Computed values

CuGe$_{2}$As$_{3}$ in Cc, no. 9, (010)-oriented surface, 5.9 Å film; r2SCAN+D3(BJ)-ATM+SOC (remark: doubtful: it includes the strain energy of another functional's geometry); specific surface energy 0.87 J/m^2
intermetallic TaPt in P4/mmm, no. 123, (101)-oriented surface, 18.4 Å film; hybrid DFT (HSE06) (remark: doubtful: it includes the strain energy of another functional's geometry); specific surface energy 2.52 J/m^2
ullmannite-type IrBiSe, (001)-oriented surface, 6.3 Å film; HSE12s+SOC (remark: doubtful: it includes the strain energy of another functional's geometry); specific surface energy 0.92 J/m^2
intermetallic Mg$_{2}$FeGa$_{3}$ in P6$_{3}$/mmc, no. 194, (10$\bar{1}$0)-oriented surface, 4.5 Å film; DFT (PBEsol); specific surface energy 0.94 J/m^2
intermetallic Fe$_{8}$Sn in I4/mmm, no. 139, (001)-oriented surface, 7.1 Å film; DFT (PBEsol); specific surface energy 2.66 J/m^2
tantalum niobium carbide (Ta$_{3}$NbC) in C2/m, no. 12, (110)-oriented surface, 9.4 Å film; DFT (PBEsol); specific surface energy 3.38 J/m^2
intermetallic Sc$_{5}$RhIn$_{4}$ in P4/mmm, no. 123, (101)-oriented surface, 12.5 Å film; hybrid DFT (HSE06) (remark: doubtful: it includes the strain energy of another functional's geometry); specific surface energy 1.45 J/m^2
intermetallic Sc$_{3}$Au$_{2}$Ga$_{4}$ in C2/m, no. 12, (001)-oriented surface, 14.6 Å film; DFT (PBEsol); specific surface energy 1.20 J/m^2
Y$_{3}$RhPd$_{2}$InSn$_{2}$ in Amm2, no. 38, (010)-oriented surface, 6.6 Å film; hybrid DFT (HSE06) (remark: doubtful: it includes the strain energy of another functional's geometry); specific surface energy 1.34 J/m^2
Ag2HgSiSeTe3 in Cm, (010) surface, 4.4 Å film; hybrid DFT (HSE06); specific surface energy 0.22 J/m^2
Ta5VMo4 in P4/mmm, (101) surface, 9.4 Å film; SevenNet-0 (machine-learned potential); specific surface energy 3.10 J/m^2
ordered InP$_{0.5}$Sb$_{0.5}$ in Amm2, no. 38, (110)-oriented surface, 3.6 Å film; DFT (PBEsol); specific surface energy 0.37 J/m^2
ordered K$_{0.2}$Na$_{0.8}$I in Immm, no. 71, (100)-oriented surface, 6.9 Å film; DFT (PBEsol); specific surface energy 0.23 J/m^2
intermetallic BaCu in R$\bar{3}$m, no. 166, (11$\bar{2}$0)-oriented surface, 6.6 Å film; DFT (r2SCAN); specific surface energy 0.52 J/m^2
Hg$_{2}$ZnSTe$_{2}$ in I$\bar{4}$m2, no. 119, (100)-oriented surface, 6.5 Å film; hybrid DFT (HSE06) (remark: doubtful: it includes the strain energy of another functional's geometry); specific surface energy 0.21 J/m^2
U2TlSe6 in Immm, (100) surface, 5.9 Å film; SevenNet-0 (machine-learned potential); specific surface energy 0.63 J/m^2
intermetallic MgTi$_{2}$Ir$_{2}$ in P4/mbm, no. 127, (101)-oriented surface, 10.9 Å film; r2SCAN+SOC (remark: doubtful: it includes the strain energy of another functional's geometry); specific surface energy 2.10 J/m^2
gold indium telluride (AuInTe$_{2}$) in I$\bar{4}$2m, no. 121, (001)-oriented surface, 20.7 Å film; r2SCAN+SOC; specific surface energy 0.09 J/m^2
intermetallic Pd$_{4}$Cu$_{3}$Ga$_{2}$ in P$\bar{3}$m1, no. 164, (10$\bar{1}$0)-oriented surface, 10.9 Å film; PET-OMat-S (machine-learned potential); specific surface energy 1.42 J/m^2
intermetallic Mg$_{4}$AgGa$_{5}$ in P4/mmm, no. 123, (101)-oriented surface, 8.9 Å film; DFT (PBEsol) (remark: doubtful: the cells may differ in a second way, such as a distortion that only some of them made, so their differences needn't come from the stated change); specific surface energy 0.83 J/m^2
intermetallic Ba$_{3}$Au$_{4}$Cu$_{2}$ in C2/m, no. 12, (010)-oriented surface, 4.6 Å film; optB88-vdW (remark: doubtful: it includes the strain energy of another functional's geometry); specific surface energy 1.06 J/m^2
hafnium germanide (Hf$_{2}$Ge) in I4/mcm, no. 140, (100)-oriented surface, 6.5 Å film; SevenNet-l3i5 (machine-learned potential); specific surface energy 2.10 J/m^2
Bi$_{2}$Ge$_{2}$O$_{7}$ in C2/m, no. 12, (110)-oriented surface, 17.0 Å film; MACE-MPA-0 (machine-learned potential); specific surface energy 0.49 J/m^2
MgSc2Pd4Sn in R-3m, (11-20) surface, 11.4 Å film; HISS (remark: doubtful: it includes the strain energy of another functional's geometry); specific surface energy 1.27 J/m^2
intermetallic La$_{5}$PtZn$_{4}$ in P4/mmm, no. 123, (101)-oriented surface, 14.5 Å film; DFT (r2SCAN) (remark: doubtful: the cell, or its vacuum, may be too small for this result); specific surface energy 0.93 J/m^2
intermetallic Ti$_{2}$Al$_{5}$ in C2/m, no. 12, (100)-oriented surface, 5.7 Å film; DFT (r2SCAN); specific surface energy 1.95 J/m^2
K2S3 in Cmc21, (100) surface, 7.2 Å film; DFT (PBEsol); specific surface energy 0.27 J/m^2
Fe6Co in R-3, (11-20) surface, 5.2 Å film; EAM (force field); specific surface energy 1.69 J/m^2
AlB2-type MgB$_{2}$ in P6/mmm, no. 191, (10$\bar{1}$1)-oriented surface, 10.6 Å film; hybrid DFT (HSE06) (remark: doubtful: it includes the strain energy of another functional's geometry); specific surface energy 1.90 J/m^2
intermetallic Ru$_{2}$Co$_{2}$CuAl$_{5}$ in P4/mmm, no. 123, (110)-oriented surface, 8.4 Å film; SevenNet-l3i5 (machine-learned potential); specific surface energy 1.79 J/m^2
Ga$_{2}$AlB$_{2}$P$_{5}$ in Cm, no. 8, (010)-oriented surface, 7.1 Å film; r2SCAN+D4; specific surface energy 1.10 J/m^2
ordered In$_{0.8}$Al$_{0.2}$As in I$\bar{4}$, no. 82, (100)-oriented surface, 19.0 Å film; DFT (r2SCAN); specific surface energy 0.92 J/m^2